Compound; Space group; Functional; Result
KLaSe4; P4/nbm, no. 125; r²SCAN + spin-orbit coupling; "valence spin splitting 0.00 meV; valence spin splitting coefficient α 0.00 eV Å; conduction spin splitting 0.00 meV; conduction spin splitting coefficient α 0.00 eV Å"
Cd5GeBr12; C2/m, no. 12; r²SCAN + spin-orbit coupling; "valence spin splitting 0.00 meV; valence spin splitting coefficient α 0.00 eV Å; conduction spin splitting 0.00 meV; conduction spin splitting coefficient α 0.00 eV Å"
NaSrSb; P-62m, no. 189; r²SCAN + spin-orbit coupling; "valence spin splitting 0.00 meV; conduction spin splitting 0.00 meV"
Zn3PCl3; Pm, no. 6; r²SCAN + spin-orbit coupling; "valence spin splitting 0.00 meV; conduction spin splitting 0.00 meV"
spinel MgRh2O4; Fd-3m; r²SCAN + spin-orbit coupling; "valence spin splitting 0.00 meV; valence spin splitting coefficient α 0.00 eV Å; conduction spin splitting 0.00 meV; conduction spin splitting coefficient α 0.00 eV Å"
three-layer Aurivillius La2Bi2Ti3O12; -; r²SCAN + spin-orbit coupling; "valence spin splitting 0.00 meV; valence spin splitting coefficient α 0.00 eV Å; conduction spin splitting 0.00 meV; conduction spin splitting coefficient α 0.00 eV Å"
monoclinic ZnMoO4; -; r²SCAN + spin-orbit coupling; "valence spin splitting 0.00 meV; valence spin splitting coefficient α 0.00 eV Å; conduction spin splitting 0.00 meV; conduction spin splitting coefficient α 0.00 eV Å"
BaIn2P2; P2_1/m, no. 11; r²SCAN + spin-orbit coupling; "valence spin splitting 0.00 meV; valence spin splitting coefficient α 0.00 eV Å; conduction spin splitting 0.00 meV; conduction spin splitting coefficient α 0.00 eV Å"